DFT results

[PBE] Mn3Fe2RuAs3 [Amm2]: average distance between Ru and its 4 nearest neighbours = 2.432 Å
[PBEsol] Lu2Co3Ru3B4 [Cmmm]: average distance between Ru and its 4 nearest neighbours = 2.112 Å